When trigonal Cs1 F2 La3 O4 (No. 164) is calculated with r²SCAN+rVV10, the density ρ is 5.93 g/cm³, the signed distance to the hull of all other phases (positive above) is 56 meV per atom and the energy of cohesion is 6.32 eV atom⁻¹.
We ran r²SCAN+U on MnInGaO4 (R3m) and found that its density ρ is 5.96 g/cm³ and its signed distance to the hull of all other phases (positive above) is 24 meV per atom.
When tetragonal Cr1 Fe2 Ge1 (No. 139) is calculated with GGA-PBE, the density ρ is 8.44 g/cm³, the signed distance to the hull of all other phases (positive above) is 69 meV per atom, the energy of cohesion is 4.45 eV atom⁻¹ and the DOS(EF) is 0.92 per eV per atom.
When tetragonal N2 Tl1 Zr2 (No. 139) is calculated with r²SCAN+rVV10, the density ρ is 8.34 g/cm³, the signed distance to the hull of all other phases (positive above) is 386 meV per atom, the energy of cohesion is 6.01 eV atom⁻¹ and the DOS(EF) is 0.43 per eV per atom.
When LiSrP (Pnma) is calculated with r²SCAN, the density ρ is 3.20 g/cm³, the signed distance to the hull of all other phases (positive above) is 6 meV per atom and the energy of cohesion is 3.40 eV atom⁻¹.
When CuGa2Se3Cl (Cm) is calculated with r²SCAN+rVV10, the density ρ is 4.79 g/cm³, the signed distance to the hull of all other phases (positive above) is 31 meV per atom and the energy of cohesion is 3.54 eV atom⁻¹.
We ran r²SCAN+D4 on triclinic Br8 N3 P3 (No. 1) and found that its density ρ is 3.09 g/cm³ and its signed distance to the hull of all other phases (positive above) is 61 meV per atom.
When tetragonal Li1 Pt4 Zn3 (No. 123) is calculated with r²SCAN, the density ρ is 14.86 g/cm³, the signed distance to the hull of all other phases (positive above) is 28 meV per atom, the energy of cohesion is 4.20 eV atom⁻¹ and the DOS(EF) is 0.21 per eV per atom.